According to PET-MAD-S 1.6 (machine-learned potential), ZrMo3N4 [P-3m1] (P3m1 order with 12% unlike pairs) has a relative energy vs. P-3m1 ordering of 0.575 meV/atom.
According to PW91, ScGaN2 [R-3m] (remark: doubtful: it includes the strain energy of another functional's geometry) has a relative energy vs. P-3m1 ordering of 8.738 meV/atom.
At the SevenNet-0 (machine-learned potential) level, CaMgCl4 [P2/m] (remark: doubtful: it includes the strain energy of another functional's geometry) shows a relative energy vs. P-3m1 ordering of -16.04 meV/atom.
At the RPBE level, AlNbHfC [P-6m2] (P-6m2 site ordering, fraction of unlike pairs = 33%) (remark: doubtful: it includes the strain energy of another functional's geometry) shows a relative energy vs. P-3m1 ordering of -19.45 meV/atom.
At the PBE+D4 level, GaAlCu2O4 [P-31m] (remark: doubtful: it includes the strain energy of another functional's geometry) shows a relative energy vs. P-3m1 ordering of -4.520 meV/atom.
At the PBEsol+U+D4 level, ordered Mg0.5Zn0.5O [R-3m] shows a relative energy vs. P-3m1 ordering of -3.175 meV/atom.